* NiHCl(ads) → NiCl(ads) + H(ads) on Al-terminated NiAl(100): optB88-vdW//rev-vdW-DF2 (remark: this method puts whole depositions too far uphill) reaction energy (each species adsorbed separately) 0.14 eV
* 3C-carborundum (F-43m), defect pair of an Al-for-Si substitution and a C vacancy defect, 3C polytype, charge 0, spin 1/2, about Cs symmetry, nucleus: Si with 3 C at 1.87 to 1.90 Å, with the most spin: HSE06 (remark: the isotropic part lacks core polarization) isotropic ²⁹Si hyperfine coupling a -353 MHz, axial ²⁹Si hyperfine coupling b (A∥ = a + 2b) -46.5 MHz
* reaction of adsorbed BH3 with adsorbed F to give adsorbed BH2 and adsorbed HF on Mo(321) pre-covered with 10.8 F atoms per nm², supercell area of 1.11 nm²: harmonic transition-state theory on RPBE//rev-vdW-DF2 (remark: the layer rearranges into a higher form than its reference, and a lower one may exist) log10 of the forward rate constant in s⁻¹ (200 °C, per site at unit coverages) 2.7, log10 of the forward rate constant in s⁻¹ (300 °C, per site at unit coverages) 4.6, log10 of the forward rate constant in s⁻¹ (400 °C, per site at unit coverages) 6.0
* interstitial H near the interface of HfO2 on GaN(0001), 4.6 Å into the amorphous HfO2 from interface 2, the N face, (000-1), of GaN against HfO2, bonded to 1 O at charge +1, bonded to 3 Hf at charge -1: HSE06 (remark: one site in one model; one charge is only metastable; the H stays a proton, with its electrons on the stack's own atoms; not converged with the cell's size; this method missed its lab check) transition level above valence band of GaN (+1/0) 3.74 eV, transition level below conduction band of GaN (+1/0) -0.53 eV, transition level above valence band of amorphous HfO2 (+1/0) 4.65 eV, transition level below conduction band of amorphous HfO2 (+1/0) 0.90 eV
* initially adsorbate-free W(110) slab with F added at an areal density of 28.3 nm⁻², recoil ejection of F from the surface, outermost F atom with 1 F-W bond to the surface, 6.796 eV recoil along the outward surface normal, 0.85 nm² cell, 0 K, single trajectory: r²SCAN molecular dynamics gain in potential energy (at 6.84 fs) 1.93 eV, gain in potential energy (at 15.42 fs) 3.91 eV, gain in potential energy (at 26.8 fs) 5.02 eV, gain in potential energy (at 38.49 fs) 5.38 eV, gain in potential energy (at 54.56 fs) 5.44 eV
* tetragonal perovskite lead(II) titanate, Ir-for-Ti substitution: G0W0 from r²SCAN + r²SCAN relaxation energies (remark: spin-orbit coupling matters here, and is left out; less sure for a partly filled d or f shell; the host's gap is unsure; a doubtful quasiparticle; not converged with the cell's size; not checked against measurements) transition level above valence band (0/-1) 1.56 eV
* monoclinic hafnium(IV) oxide, defect pair of a La-for-Hf substitution and a La-for-Hf substitution, charge -1, spin 1/2, about C1 symmetry, nucleus: La with 7 O at 2.24 to 2.44 Å, part of the defect, 4.36 Å from the atom with the most spin: HSE06 (remark: this charge is never the stable one; the isotropic part lacks core polarization) isotropic ¹³⁹La hyperfine coupling a 8.70 MHz, axial ¹³⁹La hyperfine coupling b (A∥ = a + 2b) 2.97 MHz
* bare Co(0001) surface, surface Co atom (bonded to 9 Co, and to Al of the adsorbate; level with the adsorbate-free surface's top heavy atom; one of 3 alike) beside the adsorbed product of the step AlMe3 → AlMe2* + Me*, coverage 1.19 × 10¹⁴ cm⁻²: PBEsol ΔSCF on r²SCAN+rVV10 geometries (remark: its lab check passed, but had no case like this; its calibration, in a metal, may not carry over; the product may have lower forms; about the mean of a spin-split line) core-level Co 2p3/2 binding energy (from the Fermi level, calibrated to one measured line) 778.20 eV
* amorphous ternary oxide containing indium and gallium in a mole ratio of 1 to 1, Ga atom (bonded to 5 O; 3.38 Å from the defect) at interstitial H (charge -1; as H on metal; nearest metals Ga at 1.5 Å, In at 2.3 Å, Ga at 3.2 Å, In at 3.3 Å and Ga at 3.3 Å): r²SCAN (remark: such values missed their lab check; a learned potential made the glass; usually not the lowest form at this charge; the sign means little, as η is near 1) quadrupole coupling C_Q of ⁷¹Ga -14.9 MHz, field-gradient asymmetry η 0.90
* H2O2 on unpassivated, bare Pd(111), coverage 0.95 × 10¹⁴ cm⁻², molecular state: rev-vdW-DF2 (remark: the same calculation in r2SCAN+rVV10 missed its lab check; at best metastable, as a reacted form is lower in r2SCAN+rVV10) adsorption energy (negative if bound) -0.49 eV
* amorphous oxide with a metal composition of In:Ga:Zn = 1:4:1, O atom (bonded to 1 In and 3 Ga; 2.92 Å from the defect) at an O vacancy holding two H (charge +2; as one H on metal and a hydroxyl; the missing O was bonded to 1 In, 1 Ga and 1 Zn; nearest metals Ga at 2.0 Å, In at 2.2 Å, Zn at 2.2 Å, Ga at 3.2 Å and Ga at 3.8 Å): LAK on r²SCAN geometries (remark: such values missed their lab check; a learned potential made the glass) quadrupole coupling C_Q of ¹⁷O 2.17 MHz
* amorphous ternary oxide containing indium and gallium in a mole ratio of 3 to 1, O atom (bonded to 2 In and 1 Ga; 2.88 Å from the defect) at an O vacancy with one H 2.3 Å away (charge -1; as H on metal; the missing O was bonded to 3 In; the metals nearest to the vacant site are In at 1.3 Å, In at 2.0 Å, In at 2.5 Å, In at 3.7 Å and In at 3.8 Å): HSE06 on r²SCAN geometries (remark: such values missed their lab check; a learned potential made the glass; the structure isn't a minimum in HSE06; it may ionize in a larger cell; metals trap two of the electrons, and in HSE06 such forms are almost never as stable as charge +1) quadrupole coupling C_Q of ¹⁷O 5.37 MHz
* amorphous ternary oxide containing gallium and zinc in a mole ratio of 2 to 1, O atom (neighbours Ga at 1.84 Å (which has 4 O), Ga at 1.84 Å (4 O), Ga at 1.87 Å (4 O); 3.92 Å from the defect) at an O vacancy holding one H (charge +1; as H on metal; the missing O was bonded to 2 Ga and 1 Zn; nearest metals Ga at 1.8 Å, Zn at 2.1 Å, Ga at 2.7 Å, Ga at 3.6 Å and Ga at 3.6 Å): LAK on r²SCAN geometries (remark: such values missed their lab check; a learned potential made the glass) quadrupole coupling C_Q of ¹⁷O 5.29 MHz, field-gradient asymmetry η 0.25
* amorphous Al2O3 film on amorphous SiO2, O atom (bonded to 1 H at 0.99 Å and 2 Al at 1.82 to 1.83 Å; bonded to the added H; 4.6 Å into the amorphous Al2O3 from the interface) at an O vacancy with added 2 H (charge +2; 3.0 Å into the amorphous Al2O3 from the interface) in a stack: PBEsol ΔSCF on HSE06 geometries (remark: atoms' shifts narrowly missed their lab check; one small model of the interface) core-level O 1s binding-energy shift (relative to the same atom without the defect) 4.31 eV, initial-state part of the O 1s shift (relative to the same atom without the defect) 3.88 eV, final-state (screening) part of the O 1s shift (relative to the same atom without the defect) 0.43 eV
* the gas-phase protolysis CrO2Cl2 + CH3CH(CH3)OH → CrO2(CH3CH(CH3)O)Cl + HCl: CCSD(T)//ωB97X-D3(BJ) (remark: the same calculation in ωB97M-V missed its lab check on activation energies; its basis overbinds saddles with such heavy atoms, so the barrier is probably too low) activation enthalpy at 298 K (from separated reactants, singlet path) 40.8 kJ/mol
* gas-phase dissociative ionization e⁻ + MoOCl(OiPr) → MoO(OiPr)⁺ + Cl + 2 e⁻: CCSD(T)//ωB97X-D3(BJ) (remark: not checked against measurements; some of this molecule's thresholds have a large triples correction) thermochemical threshold energy at 0 K 11.85 eV
* Zn diffusion along the Σ9 (221)[1-10] symmetric tilt grain boundary in fcc Rh: r²SCAN (remark: this method missed its lab check) activation energy including any defect formation (along [1-10]) 1.94 eV, activation energy including any defect formation (along [11-4]) 2.23 eV, activation energy in the easiest direction minus the bulk's -1.54 eV, activation energy in the easiest direction minus the bulk's, plus the segregation energy -1.64 eV
* otherwise H-covered Si(110), band of the bend of SiH bonded to three Si (4 modes per cell) beside the reacting site before the step BH3(g) → BH2* + H* (at two bonded surface atoms (bare Si and bare Si)), 1.3 nm² cell: r²SCAN+rVV10 (remark: not checked against measurements) infrared intensity (per cell, field normal to the surface) 2.5 km/mol
* Hf-O bond-breaking reaction in wet etching of Hf silicate by aqueous H3PO4 (cluster model Hf(OSiH3)2(OH)-OSiH3), microsolvated by 3 additional H2O, etchant at 1 M, associative route (new group binds the metal first), not the lowest identified: ωB97M-V/SMD//B3LYP-D4 (remark: this method missed its lab check; rough, as a constrained structure stands in for a saddle; the metal has fewer neighbors than in many solids, so may react far more easily than its film; the metal may hold too few waters; ωB97M-V's barriers on metals are below measured ones; forms with a further bridge, which can be much lower, were left out) Gibbs energy barrier at 25 °C (largest rise from the reactants or any minimum reached first) 57.0 kJ/mol
* rutile TiO2 with 1 Er for Ti and 1 Ta for Ti in 16 formula units, lowest arrangement found, stress-free, space group Cm: HSE06 on r²SCAN+rVV10 geometries (remark: not checked against measurements; the rutile cell can't hold a distortion that may lower it; 4f levels left out) theoretical band gap 3.4 eV
* single Mg adatom on uncoated InAs(110): r²SCAN+rVV10 (remark: the adatom is metastable, as it's lower once it enters or rearranges the surface) distance to the nearest As atom (at its lowest site) 2.75 Å, height above the clean surface's outermost atom (at its lowest site) 0.55 Å, Bader charge (at its lowest site) 1.39 e, magnitude of its Hirshfeld spin moment (at its lowest site) 0.00 μB
* Mn-for-Ni substitution at the CSL interface of NiAl(110) and WC-type TaN(0001) (Ta-terminated), one solute atom per 1.51 nm², with TaN strained 1.5% and -0.6% to fit a 13:20 surface-cell match at 16.1° rotation: r²SCAN (remark: this method missed its lab check; an idealized interface, with no sites tried inside the TaN; the host has moments that may be an artifact; the conductor would break within itself first) Rice-Wang change in the work of separation per solute atom (negative if embrittling) (solute on the TaN fracture surface) 0.23 eV, change in the work of separation per area (solute on the TaN fracture surface) 0.02 J/m²
* [CeF2(OH)(H2O)5]⁺ in aqueous solution, dodecahedral geometry, singlet state: B3LYP-D4/C-PCM with no outer waters highest harmonic wavenumber 3839 cm-1
* initially unpassivated ZrN(100) with hydrogen adsorbed to an areal density of 9.5 atoms/nm², 0.84 nm² supercell: r²SCAN+rVV10 mean Bader charge (added H bonded to 2 Zr) -0.53 e, mean H-Zr bond length (added H bonded to 2 Zr) 2.086 Å